Simulation summary

When an isolated system of one neutral helium atom and one neutral technetium atom (lowest electronic state found, positive if the Tc end is positive) is calculated with scalar-relativistic r2SCAN, the dipole moment at a separation of 0.3 Å is 0.51 D, the dipole moment at a separation of 0.35 Å is 0.62 D, the dipole moment at a separation of 0.4 Å is 0.71 D, the dipole moment at a separation of 0.45 Å is 0.81 D, the dipole moment at a separation of 0.5 Å is 0.90 D and the dipole moment at a separation of 0.6 Å is 1.04 D.
We ran ωB97M-V without VV10//ωB97X-D3(BJ) on gaseous Ti(CF3)Cl3 (name: trichloro(trifluoromethyl)titanium) and found that its permanent dipole moment is 1.56 D.
When gaseous Ti(C7H7)(C5H4Me) (C7H7 has SMILES C1=CC=C[CH-]C=C1) (from the crystal with space group P21/c, 4 formula units per primitive cell, hypothetical packing copied from the Zr analogue) is calculated with rev-vdW-DF2, the permanent dipole moment is 1.83 D and the d_avg(Ti–C) is 2.259 Å.
When gaseous WOF4(OMe2) is calculated with PBE0-D3(BJ), the dipole moment μ is 4.75 D, the E_HOMO is -9.12 eV, the computed HOMO-LUMO separation is 5.98 eV, the zero-point energy (ZPE) is 250.4 kJ mol⁻¹, the standard absolute molar entropy, 298 K is 452 J/(mol K) and the harmonic frequency of the mode with the highest IR intensity is 673 cm-1.
When gaseous [Sc(OtBu)3]2 is calculated with PBE0-D3(BJ), the dipole moment μ is 0.77 D, the E_HOMO is -7.08 eV, the computed HOMO-LUMO separation is 6.49 eV, the zero-point energy (ZPE) is 1979.0 kJ mol⁻¹, the standard absolute molar entropy, 298 K is 1094 J/(mol K) and the harmonic frequency of the mode with the highest IR intensity is 1070 cm-1.
When gaseous InMe(nBu) (name: butyl(methyl)indium) is calculated with ωB97M-V without VV10//ωB97X-D3(BJ), the permanent dipole moment is 0.76 D.
When gaseous SiCpF3 (name: (cyclopentadienyl)trifluorosilane) is calculated with ωB97M-V without VV10//ωB97X-D3(BJ), the permanent dipole moment is 2.18 D.
We ran ωB97M-V without VV10//ωB97X-D3(BJ) on gaseous MoCp2(NH2) (name: amidobis(cyclopentadienyl)molybdenum) and found that its permanent dipole moment is 0.99 D.
When gaseous GeCl3SiHCl2 is calculated with ωB97X-D3(BJ), the total dipole moment is 1.92 D.
When gaseous Rh2(C8H10F3N2)4 (C8H10F3N2 has SMILES CC(C)(C)c1cc(C(F)(F)F)[n-]n1) (from the crystal with space group I41/a, 2 formula units per primitive cell, an ordered model of a disordered crystal) is calculated with rev-vdW-DF2, the permanent dipole moment is 0.00 D, the d_avg(Rh–N) is 2.047 Å and the mean bridged Rh-Rh distance is 2.318 Å.
We ran ωB97M-V without VV10//ωB97X-D3(BJ) on gaseous NI (name: nitrogen monoiodide) and found that its permanent dipole moment is 1.72 D.
We ran PBE0-D3(BJ) on gaseous SbCl2Br and found that its dipole moment μ is 2.37 D, its E_HOMO is -8.38 eV, its computed HOMO-LUMO separation is 6.26 eV, its zero-point energy (ZPE) is 8.0 kJ mol⁻¹, its standard absolute molar entropy, 298 K is 358 J/(mol K) and its harmonic frequency of the mode with the highest IR intensity is 359 cm-1.